crystal; space group; case; theory; lowest zone-center optical phonon frequency (negative if imaginary) [cm^-1]
wurtzite Si0.5Ge0.5; -; +1.2% biaxial strain in the (0001) plane; r2SCAN; 82.62
Ba3Nb2O9Zr; #164; -; PBEsol; 94.67